First-principles data

## H interstitial in low-density amorphous InGaZnO<sub>4</sub> (5.53 g/cm³), average over sites
DD-PBE0 + transition-state theory with r2SCAN prefactors results
remark: a learned potential made the glass; not checked against measurements
log10 of the proton hop rate (s⁻¹) to another O, lowest-barrier hop, charge state +1, 100 °C: 4.8
log10 of the proton hop rate (s⁻¹) to another O, lowest-barrier hop, charge state +1, 250 °C: 7.1
log10 of the proton hop rate (s⁻¹) to another O, lowest-barrier hop, charge state +1, 400 °C: 8.3